First-principles data

Compound & Space group & System & Method & Remark & Result \\
\hline
sapphire (Al2O3) & - & N–Zn defect pair (NO–ZnAl), charge -1, spin 1/2, about C1 symmetry, nucleus: O with 3 Al at 1.82 to 1.92 Å and 1 Zn at 1.96 Å, 2.9 Å from the atom with the most spin & HSE06 & - & isotropic ¹⁷O hyperfine coupling a -13.5 MHz; axial ¹⁷O hyperfine coupling b (A∥ = a + 2b) -4.68 MHz; quadrupole coupling eQVzz/h of ¹⁷O 2.35 MHz; field-gradient asymmetry η 0.36; net spin on the atom (in its Voronoi cell) 0.026 electrons; net s spin on the atom (in its PAW sphere) 0.002 electrons \\
monoclinic HfO2 & P21/c & Lu on Hf's site next to interstitial Li, charge +1, spin 1/2, about C1 symmetry, nucleus: O with 2 Hf at 2.14 to 2.16 Å and 1 Lu at 2.31 Å, with the most spin & r²SCAN on HSE06 geometries & in a test radical the isotropic part was over 25% off the all-electron value & isotropic ¹⁷O hyperfine coupling a -73.9 MHz; axial ¹⁷O hyperfine coupling b (A∥ = a + 2b) -93.8 MHz \\
monoclinic ZrO2 & P21/c & Tc on Zr's site, charge 0, spin 3/2, about C1 symmetry, nucleus: O with 3 Zr at 2.08 to 2.16 Å, 2.77 Å from the atom with the most spin & DD-PBE0 on HSE06 geometries & - & isotropic ¹⁷O hyperfine coupling a -6.00 MHz; axial ¹⁷O hyperfine coupling b (A∥ = a + 2b) -1.74 MHz; quadrupole coupling eQVzz/h of ¹⁷O 1.66 MHz; net spin on the atom (in its Voronoi cell) 0.034 electrons \\
low quartz (SiO2) & - & S–H defect pair (S_{O}–H_{i}), charge 0, spin 1/2, about C1 symmetry, nucleus: O with 2 Si at 1.61 Å, 2.57 Å from the atom with the most spin & r²SCAN on HSE06 geometries & this charge is never the stable one; in a test radical the isotropic part was over 25% off the all-electron value & isotropic ¹⁷O hyperfine coupling a -8.38 MHz; axial ¹⁷O hyperfine coupling b (A∥ = a + 2b) -3.54 MHz \\
MgO & Fm-3m & Ti on Mg's site next to a vacancy of O, charge 0, spin 1, about C4v symmetry, nucleus: O with 6 Mg at 2.10 to 2.11 Å, 4.59 Å from the atom with the most spin, mean of 4 alike & HSE06 & - & isotropic ¹⁷O hyperfine coupling a 2.52 MHz; axial ¹⁷O hyperfine coupling b (A∥ = a + 2b) 0.16 MHz; quadrupole coupling eQVzz/h of ¹⁷O -0.14 MHz; field-gradient asymmetry η 0.07; net spin on the atom (in its Voronoi cell) -0.004 electrons; net s spin on the atom (in its PAW sphere) -0.001 electrons \\
rutile TiO2 & P42/mnm & Ru on Ti's site, charge +1, spin 3/2, about D2h symmetry, nucleus: O with 1 Ru at 1.96 Å and 2 Ti at 1.99 Å, 1.96 Å from the atom with the most spin, mean of 2 alike & PBEsol on HSE06 geometries & - & isotropic ¹⁷O hyperfine coupling a 0.41 MHz; axial ¹⁷O hyperfine coupling b (A∥ = a + 2b) 2.42 MHz; quadrupole coupling eQVzz/h of ¹⁷O -3.65 MHz; net spin on the atom (in its Voronoi cell) 0.092 electrons \\
β-Ga2O3 & C2/m & Al–Li defect pair (AlGa–LiGa), charge +1, spin 3/2, on the Ga site with 4 O at a mean 1.84 Å and the Ga site with 6 O at a mean 2.00 Å, about C1 symmetry, nucleus: O with 3 Ga at 1.85 to 2.01 Å, 4.93 Å from the atom with the most spin & r²SCAN on HSE06 geometries & the ground state is unsure; in a test radical the isotropic part was over 25% off the all-electron value & isotropic ¹⁷O hyperfine coupling a -14.2 MHz; axial ¹⁷O hyperfine coupling b (A∥ = a + 2b) -9.82 MHz \\
HfZrO4 & Pc & F–W defect pair (FO–WHf), polar orthorhombic phase, Hf and Zr in alternate (001) planes, charge 0, spin 3/2, on the O site with 2 Hf and 1 Zr at a mean 2.11 Å, about C1 symmetry, nucleus: O with 2 Zr at 2.01 to 2.14 Å and 1 W at 2.06 Å, 2.06 Å from the atom with the most spin & PBEsol on HSE06 geometries & - & isotropic ¹⁷O hyperfine coupling a -0.94 MHz; axial ¹⁷O hyperfine coupling b (A∥ = a + 2b) 1.95 MHz; net spin on the atom (in its Voronoi cell) 0.120 electrons \\
zircon-type HfSiO4 & - & substitutional Fe impurity at the Hf site (FeHf), charge 0, spin 3, about C1 symmetry, nucleus: O with 1 Si at 1.62 Å, 1 Hf at 2.10 Å and 1 Fe at 2.12 Å, 2.12 Å from the atom with the most spin, mean of 2 alike & DD-PBE0 on HSE06 geometries & the ground state is unsure & isotropic ¹⁷O hyperfine coupling a -8.15 MHz; axial ¹⁷O hyperfine coupling b (A∥ = a + 2b) -2.96 MHz; quadrupole coupling eQVzz/h of ¹⁷O 2.93 MHz; net spin on the atom (in its Voronoi cell) 0.096 electrons \\